monoclinic Sn2MoHfSe8 (C2/m), under biaxial strain of -1.5% in the (010) plane
functional: r2SCAN+rVV10
unit-cell edge length a: 11.91 angstrom
lattice parameter b: 7.484 angstrom
unit cell dimension c: 8.843 angstrom
D_calc: 6.453 g/cm3
mean nearest-neighbour distance: 2.623 angstrom
minimum distance from Mo to its nearest neighbors: 2.591 angstrom